First-principles data

Q: What does r²SCAN give for ruthenium–silicon divacancy in orthorhombic Ru2Si (#62) (remark: this method missed its lab check on diffusion in compounds; its lowest form is 2 × Ru vacancy plus Ru on Si's site; a lower path may exist; uses lower magnetic states in which it wasn't relaxed)?
A: The transition-state energy for migration along the b axis, referenced to the unreconstructed defect is 1.55 eV, the migration energy along the c axis is 2.18 eV, the activation energy for diffusion along c (formation + migration), stoichiometric crystal at 300 °C is 5.61 eV, the Em (∥ c) from the lowest metastable minimum on the path is 1.78 eV and the Esp − E_unrec (∥ c), saddle point minus unreconstructed defect is 1.64 eV.